Crystal	Space group	Functional	Formation energy [eV/atom]
Pd5Cu2	C2/c	DFT-r2SCAN	0.0
Sc4AuCSb	Cmcm	DFT-r2SCAN	-0.9
PtCu6	R-3m	DFT-r2SCAN	0.0
LaCo2Sb2	P4/nmm	DFT-r2SCAN	-0.5
Rb2LiPbCl5	Cmc21	r²SCAN+rVV10	-2.0
Li2InPaBr8	P2/m	r²SCAN+rVV10	-1.4
La3Zn2Si2	Immm	DFT-r2SCAN	-0.7
CrCm2N4	Pnma	DFT-r2SCAN	-1.2
LaRh12B6	R-3m	DFT-r2SCAN	-0.4
Sr3AsI3	P21/m	r²SCAN+rVV10	-1.8
ScMnP	Pnma	DFT-r2SCAN	-1.1
La2MgIr4As3	P-4m2	DFT-r2SCAN	-0.8
SrNiZn11	C2/m	DFT-r2SCAN	-0.2
KSrYWO6	F-43m	DFT-r2SCAN	-3.0
MnRh5	Cmmm	DFT-r2SCAN	-0.1
CaCuF4	Pnc2	r²SCAN+U	-3.0